With PBEsol, we obtain for RbTlBa₂Cl₆ (R3) a ΔEf of -2.13 eV per atom. Calculations on NbCo₂ (Fd-3m) with r²SCAN yield a density of states N(E) averaged over approximately EF ± 0.4 eV of 1.437 states/eV per atom. With HISS+SOC, we obtain for In₄Al₃P₆Sb (Cm) a computed bandgap energy of 2.10 eV. Calculations on Cd3SnSe4 (I-42m) (on the lattice of Cd3ZnSe4) with r²SCAN0 yield a computed lowest direct bandgap of 2.546 eV. With PBEsol, we obtain for SrCa₃S₄ (P4/mmm) a computed bandgap energy of 2.19 eV. Calculations on AgCu₂PS₄ (Pmn2₁) (+0.8% isotropic strain within the (001) plane) with PBEsol yield a mean atomic volume of 18.1 Å^3/atom. With MACE-MPA-0 (machine-learned potential), we obtain for SnPb₄SeTe₄ (C2/m) (+1% strain applied along the [001] axis) a mean atomic volume of 33.9 Å^3/atom. Calculations on HfMoS₃Te (P3m1) (+1.6% isotropic strain within the (0001) plane) with rVV10 (remark: without LO-TO splitting) yield a highest Γ-point phonon frequency of 363 cm⁻¹. Calculations on GaAl₂N₃ (Cmc2₁) with r²SCAN yield a ΔEf of -1.35 eV per atom. Calculations on YLu₂ScO₆ (P1) with r²SCAN yield an ε(0) of 12.7. With AM05, we obtain for In7P2As4Sb (R3m) (remark: doubtful: it includes the strain energy of another functional's geometry) a ΔEf of -0.17 eV per atom. With r²SCAN+SOC, we obtain for PtRh₂Zn (Cmmm) a mean atomic volume of 14.0 Å^3/atom. Calculations on CdHg₃Te₄ (Amm2) with r²SCAN (remark: without LO-TO splitting) yield a highest Γ-point phonon frequency of 141 cm⁻¹. With HSE06, we obtain for ScPdCuGe₂ (I-4m2) (-2.4% isotropic strain within the (001) plane) a computed bandgap energy of 0.00 eV. With r²SCAN, we obtain for BaPb₂N₂ (P-3m1) (remark: without LO-TO splitting) a highest Γ-point phonon frequency of 470 cm⁻¹. With PBEsol, we obtain for BaSr₂Sb₂ (P-3m1) (remark: without LO-TO splitting) a highest Γ-point phonon frequency of 133 cm⁻¹. Calculations on K₂CaMgF₆ (Fm-3m) with PBEsol yield an isotropic Poisson ratio (VRH) of 0.278, a speed of sound (longitudinal, polycrystalline) of 6.009 km/s, a transverse sound velocity vt of the polycrystalline aggregate of 3.331 km/s and a θD from the mean sound velocity of 450.9 K. Calculations on Sn₄GeSi₃ (Cm) with PBEsol yield a speed of sound (longitudinal, polycrystalline) of 4.763 km/s, a transverse sound velocity vt of the polycrystalline aggregate of 2.776 km/s and a θD from the mean sound velocity of 304.4 K. With WC, we obtain for MnP-type NiSi (Pnma) (+2% uniaxial strain along [100]) a density of states N(E) averaged over approximately EF ± 0.2 eV of 0.257 states/eV per atom. Calculations on Ti2AlN (P63/mmc) (+1% biaxial strain in the (0001) plane, other dimensions held) with PBEsol yield a density of states N(E) averaged over approximately EF ± 0.2 eV of 0.472 states/eV per atom, a strain energy of 3.115 meV/atom and a half-trace of the in-plane stress tensor (compression negative) of 3.854 GPa. With PET-OMat-S (machine-learned potential), we obtain for V9Ti2Re (Cmmm) (remark: without LO-TO splitting) a highest Γ-point phonon frequency of 264 cm⁻¹. Calculations on Li₂InO₂F (P-3m1) with PBEsol yield a minimum optical phonon frequency ω_min at the Γ point (imaginary modes negative) of 104.8 cm⁻¹, a mean electronic dielectric constant ε∞ of 3.374 and a n∞ (orientational average) of 1.837. With PBEsol+SOC, we obtain for InGa₂ (Fd-3m) (lattice fixed to that of MgGa₂) a density of states N(E) averaged over approximately EF ± 0.2 eV of 0.387 states/eV per atom. Calculations on HgSe (P4₂/mnm) with MS0 yield a ΔEf of -0.19 eV per atom. In the lab, HgSe (sphalerite, F-43m) shows a formation enthalpy of -58.6 kJ/mol.